Simulation summary

Crystal & Symmetry & Case & Theory & Remark & ω$_{max}$(Γ) [cm-1] \\
\hline
MoNiGe2 & P4mm & - & PBEsol & without LO-TO splitting & 253 \\
Cu2CdGeTe4 & I-42m & at 2 GPa & PBEsol & without LO-TO splitting & 232 \\
CaAl$_2$S$_4$ (calcium thioaluminate) & No. 166 & - & vdW-DF3-opt2 & without LO-TO splitting & 575 \\
CoGaGe & F-43m & - & LDA & without LO-TO splitting & 234 \\
LiInSSe & I212121 & +3% uniaxial strain along [100], other dimensions held & PBEsol & without LO-TO splitting & 338 \\
As$_2$CaMn$_2$ & No. 164 & (0001) plane strained biaxially by +1% & SevenNet-l3i5 (machine-learned potential) & not the ground state; without LO-TO splitting & 236 \\
ordered Ba$_{0.2}$Ca$_{0.8}$Te & No. 12 & (001) plane strained biaxially by -3% & PBEsol & without LO-TO splitting & 210 \\
AgCuSc$_2$Se$_4$ & No. 121 & - & PBEsol & without LO-TO splitting & 272 \\
La$_2$SbSe & No. 123 & - & PET-OMat-S (machine-learned potential) & without LO-TO splitting & 162 \\
CuHfTa & No. 129 & - & HSE12 & without LO-TO splitting & 175 \\
Au$_2$Nb$_3$ & No. 139 & (001) plane strained biaxially by +1.2% & PBEsol & without LO-TO splitting & 246 \\
ReMoB2 & Amm2 & on the lattice of ReCrB2 & r²SCAN & without LO-TO splitting & 822 \\
Cd$_2$SiO$_4$ (cadmium orthosilicate) & No. 70 & - & r²SCAN & without LO-TO splitting & 935 \\
AlAs$_3$Ga$_3$N & No. 6 & (001) plane strained biaxially by +0.5% & GFN1-xTB (tight binding) & without LO-TO splitting & 371 \\
IrSiTa & No. 216 & -3% uniaxial strain parallel to [111] & PBEsol & without LO-TO splitting & 314 \\
ordered CdS$_{0.4}$Se$_{0.6}$ & No. 119 & - & r²SCAN & without LO-TO splitting & 276 \\